Formula, Space group, Case, Functional, Remark, Result
hexagonal Mn3Sn, "P6_3/mmc, #194", "(10-10) slab, 13.9 Å thick film", GGA-PBEsol, doubtful, electronic density of states near the Fermi level (within about 0.2 eV) 1.046 states/eV per atom; spin polarization around the Fermi energy 3.64 %; largest local magnetic moment (spin contribution) 2.492 Bohr magnetons
cubic Li2CdGe, "Fm-3m, #225", -, GGA-PBEsol, -, electronic density of states near the Fermi level (within about 0.2 eV) 0.328 states/eV per atom; average Fermi velocity 8.854 10⁵ m/s
hexagonal Ti2PtAgAl2, "P-6m2, #187", "(11-20) slab, 4.4 Å thick film", r²SCAN, -, electronic density of states near the Fermi level (within about 0.2 eV) 1.254 states/eV per atom
tetragonal TaPd2Cu, "P4/mmm, #123", "(110) slab, 4.0 Å thick film", r²SCAN, -, electronic density of states near the Fermi level (within about 0.2 eV) 0.848 states/eV per atom